wurtzite-structure AlN, stress-free, single domain
functional: PBEsol
e33 piezoelectric coefficient: 1.59 C/m2
e31 piezoelectric coefficient: -0.64 C/m2
e15 piezoelectric coefficient: -0.34 C/m2
effective e31 of a clamped film: -1.12 C/m2

clean Ru(0001) surface, reaction MoCl5 → MoCl4* + Cl* at a full inhibitor layer of acetic acid (bound by AcOH → C2H3O2* + ½ H2; 7.6 per nm²), simulation cell cross-section 1.57 nm²
functional: r²SCAN+rVV10
remark: not checked against measurements; the inhibitors move aside, over an unknown barrier
transition-state level, with the zero of energy at the separated reactants: 0.56 eV
change in transition-state energy due to the inhibitor (inhibited − uninhibited, most favorable site on each): 6.38 eV

Os [P6₃/mmc, No. 194], Os vacancy migration, self-diffusion
functional: PBEsol on r²SCAN geometries
remark: not checked against measurements
activation energy for migration within the (001) plane: 3.26 eV
upper bound on the 3D migration barrier: 3.43 eV

amorphous ternary oxide containing indium and gallium in a mole ratio of 1 to 1, O atom (bonded to 2 In and 1 Ga at 1.81 to 2.13 Å), no defects, quench #2
functional: r²SCAN with semicore states
remark: such values missed their lab check; a learned potential made the glass
C_Q(¹⁷O): 5.16 MHz

Si, S substitutional (S_Si), charge +1, spin 1/2, about C3v symmetry, nucleus: Si with 4 Si at 2.36 to 2.37 Å, 8.06 Å from the atom with the most spin, mean of 3 alike
functional: DD-PBE0 on HSE06 geometries
∫(ρ↑ − ρ↓) dV over the atom's Voronoi cell: 0.005 electrons

gas-phase dissociative ionization e⁻ + In(OiPr) → In + OiPr⁺ (rearranged) + 2 e⁻
functional: r²SCAN-D4//ωB97X-D3(BJ)
remark: not checked against measurements
thermochemical threshold Eth(0 K): 9.05 eV

amorphous InGaZnO₄ quenched at 3 K/ps, O atom (bonded to 1 In, 2 Ga and 1 Zn; 2.44 Å from the defect) at interstitial H (charge -1; as H on metal; nearest metals Ga at 1.7 Å, Zn at 1.9 Å, Ga at 2.4 Å, Ga at 2.6 Å and Ga at 3.2 Å)
functional: LAK on r²SCAN geometries
remark: such values missed their lab check; a learned potential made the glass; usually not the lowest form at this charge
C_Q(¹⁷O): 0.73 MHz

single Pt dopant replacing a host atom 2.1 Å under the Cu(111) surface
functional: rev-vdW-DF2
h_Pt above the clean-surface top atomic plane: -2.04 Å
Pt displacement from the ideal lattice site: 0.02 Å
shortest d(Pt–Cu): 2.58 Å
net charge on platinum (Bader partitioning): -0.61 e
maximum host-atom displacement Δr_max: 0.07 Å